With r2SCAN, we obtain for the (110) face of Bi2MnTi4 in I4/mcm (non-spin-polarized) a vacuum work function of 4.80 eV.

With r²SCAN+rVV10, without spin-orbit coupling, averaged at 300 K, over all directions, we obtain for GeTeS in P21/c a direction-averaged hole mass of 1.46 m₀.

Calculations on Pd5CaGe2 in Immm with r2SCAN yield a cell volume per atom of 17.3 Å³ per atom.

With r2SCAN, we obtain for Cu2Ba4Si21 in Ama2 a theoretical density of 3.80 g/cm3, an energy above the convex hull of competing phases of -5 meV/atom, a cohesive energy of the solid of 4.46 eV/atom and a density of states at the Fermi level of 0.17 per eV per atom.

Calculations on a neutral missing O atom in GaSc3O6 in R-3 (O-rich chemical potentials) with r2SCAN yield an E_form of 6.14 eV.

With HSE06, we obtain for Rb24La7MoSb16O48 in P-3m1 a computed bandgap of 2.42 eV.

With r2SCAN, we obtain for the (130) surface of Ti4BN2 in Cmcm (remark: on (130), next to Ti) an energy barrier for H2 dissociation from the molecularly adsorbed state (r²SCAN) of 0.02 eV and a transition-state (TS) energy for H2 splitting at the r2SCAN level of -0.29 eV.

Calculations on the (221) face of CrV6Si in Pm-3 with r2SCAN yield a surface energy of 2.77 J m⁻².